Calculated properties

[rev-vdW-DF2] decomposition of adsorbed Al(N(CH3)2)Cl to adsorbed AlCl and N(CH3)2 on the Al/Rh termination of RhAl(110): TS Al···N distance (bond cleavage) = 2.67 Å, abs(ν_imag) at the TS, rigid slab = 160 cm⁻¹, total net Bader charge of the adsorbed species in the TS geometry = 0.30 e, ΔZPE‡ (forward) = -0.04 eV
[scalar-relativistic LDA] free pair of neutral chromium and iridium atoms, head-on impact, CM-frame energies, lowest electronic state obtained (remark: not checked against measurements; lacks spin-orbit coupling, which matters here): minimum approach distance at an energy of 1 eV = 1.544 Å, minimum approach distance at an energy of 3 eV = 1.502 Å, minimum approach distance at an energy of 10 eV = 1.403 Å, minimum approach distance at an energy of 30 eV = 1.257 Å, minimum approach distance at an energy of 100 eV = 1.051 Å
[B2GP-PLYP-D3(BJ)//ωB97X-D3(BJ)] gas-phase atomization of SeH to Se + H (remark: not checked against measurements): ΔE_diss(0 K) = 3.11 eV
[HSE06+rVV10 on r2SCAN+rVV10 geometries] isolated Sb atom on defective free-standing ML 1H-WSe2 (one V_Se, upper Se sublayer), where the adatom comes to rest from above, 2D periodic sheet model with 80 atoms: HOMO energy referenced to vacuum at the atom-bearing face = -5.52 eV, LUMO energy referenced to vacuum at the atom-bearing face = -5.07 eV
[LC-ωPBE-D3(BJ)/SMD//B3LYP-D4] F⁻-mediated splitting of Si(GeH3)2(OH)-GeH3 (SiGe model cluster) at its Si–Ge bond under aqueous conditions, microsolvated by 3 extra waters, 1 mol/L etchant, associative route (remark: this method missed its lab check; no saddle was found, so a constrained structure stands in for it): Gibbs free energy of TS2 (Si–Ge bond cleavage) relative to the separated reactants at 25 °C = 71.9 kJ/mol
[r2SCAN+rVV10] bare molybdenum(110), reaction MoO2Cl2 → MoOCl2* + O* at a full inhibitor layer of methanethiol (bound by MeSH → CH3S* + ½ H2; 7.8 per nm²), slab cell with a surface area of 1.54 nm²: transition-state Mo-O distance of the reacting pairs, shorter of the two = 2.13 Å, longer forming-or-breaking Mo-O distance at the TS = 2.56 Å
[r2SCAN] zinc-blende InAs, substitutional Hf impurity at the In site (Hf_In), net charge +1 e (remark: the host's gap nearly or wholly closes in this functional): direction-independent on-site spring constant k of hafnium = 12.8 eV/Å²
[rev-vdW-DF2//r2SCAN+rVV10] hydroxylated monoclinic ZrO2(-111), with 4.5 bridging OH per nm², reaction C4H10O3P* + H2 → BuPO3H2 + H* at a full inhibitor layer of butylphosphonic acid (bound by BuPO3H2 + OH* → PC4H10O3* + H2O; 4.5 per nm²), 1.33 nm² cell (remark: r2SCAN+rVV10 missed its lab check on layers' densities and losses; other bonds change too; the reference surface relaxed to a lower form): ΔE_rxn (separated reactants → adsorbed products) = 2.55 eV, reaction energy including product desorption, relative to the separated reactants = 3.09 eV, gaseous product desorption energy = 0.53 eV
[RPBE//r2SCAN+rVV10] fluorinated α-phase Al2O3(0001) with 15.3 F per square nanometre, reaction Al(HCOO)3* → Al vacancy + Al(HCOO)3(g) at a top Al atom (originally bonded to 3 O and 3 F), A = 1.37 nm² per surface cell (remark: not checked against measurements): E_des of the etch product = 0.13 eV
[LDA] polar orthorhombic (Pca21) Hf0.5Zr0.5O2 with La on 12.5% of the cation sites and Ta on 12.5% of the cation sites, stress-free, one quasi-random Hf12Zr12La4Ta4O64 cell, single domain, axis 1 the long one and 3 along the polarization as counted from fluorite (remark: not checked against measurements): elastic constant C11 = 281 GPa, elastic constant C22 = 372 GPa, elastic constant C33 = 350 GPa, elastic constant C23 = 133 GPa, elastic constant C13 = 90 GPa, elastic constant C12 = 122 GPa
[r2SCAN+rVV10] O2 adsorbed on Si0.5Ge0.5(100), with OH on each dimer's Si and H on its Ge, on alternate sides of the row, coverage 0.82 per nm², intact (remark: the gap nearly closes, so it's sensitive to the cell and method; one random arrangement of the alloy; at best metastable, as a reacted form is lower in r2SCAN+rVV10; a bond of the surface opens): ΔE_c,nl on adsorption (nonlocal dispersion term) = -0.17 eV, zero-point energy change upon adsorption (ΔZPE) = 0.06 eV, maximum adsorbate vibrational wavenumber (harmonic approximation) = 792 cm⁻¹
[r2SCAN+rVV10] wurtzite GaN with Mg on 6.25% of the cation sites and Mo on 2.08% of the cation sites, stress-free, one quasi-random Ga44Mg3MoN48 cell: average Z*_Born(Ga) for directions perpendicular to c = 2.66 e, average cc component of the Born effective charge tensor of Ga = 2.78 e, average Z*_Born(Mg) for directions perpendicular to c = 1.84 e, average cc component of the Born effective charge tensor of Mg = 2.08 e, average Z*_Born(Mo) for directions perpendicular to c = 3.43 e, average cc component of the Born effective charge tensor of Mo = 4.48 e
[r2SCAN+rVV10] SrRuO3/t-PbTiO3 (P4mm)/SrRuO3 (001) junction with SrO-terminated electrodes at zero bias (short circuit), 17 cation-containing layers counted from one interface to the other in the polarization direction, TiO2 facing the electrodes, film at -1% equibiaxial strain, cubic SrRuO3 perovskite strained into registry with it, atomically abrupt, monodomain (remark: not checked against measurements): DOS at the Fermi level in cation layer 1 = 0.0062 per eV per cation, DOS at the Fermi level in cation layer 2 = 0.00085 per eV per cation, DOS at the Fermi level in cation layer 3 = 8.3e-05 per eV per cation, DOS at the Fermi level in cation layer 4 = 2.5e-05 per eV per cation, DOS at the Fermi level in cation layer 5 = 4.1e-06 per eV per cation, DOS at the Fermi level in cation layer 6 = 5.4e-07 per eV per cation
[ωB97M-V//r2SCAN+rVV10] a-SiO2 with an OH site density of 4.1 sites/nm², inhibitor layer of hexamethyldisilazane (bound by SiMe3(NHSiMe3) + H* → SiC3H9* + SiC3H11N), slab cell with a surface area of 1.45 nm² (remark: r2SCAN+rVV10 missed its lab check on layers' densities and losses; one patch of a glass that a learned potential made; the slab has a lower form): θ_sat, until sites run out or further molecules gain over 0.5 eV less than the first = 3.4 molecules per nm²
[r2SCAN-D4//ωB97X-D3(BJ)] gaseous MoCp(CO)(NO), name: carbonyl(cyclopentadienyl)(nitrosyl)molybdenum: electronic energy of the triplet state with respect to the singlet state = 0.22 eV
[HSE06 on r2SCAN geometries] amorphous In-Ga-Zn oxide (In:Ga:Zn = 2:1:3), O atom (neighbours Ga at 1.86 Å (which has 4 O), Zn at 2.10 Å (4 O), Zn at 2.19 Å (4 O), In at 2.19 Å (5 O); 2.37 Å from the defect) at an O vacancy (charge 0; the missing O was bonded to 2 In, 1 Ga and 1 Zn; nearest metals In at 1.9 Å, In at 2.2 Å, Ga at 2.4 Å, Zn at 3.0 Å and Zn at 3.4 Å) (remark: such values missed their lab check; a learned potential made the glass; includes a lasting rearrangement of the glass): ¹⁷O quadrupolar coupling constant C_Q = -2.03 MHz, quadrupolar asymmetry parameter η_Q = 0.69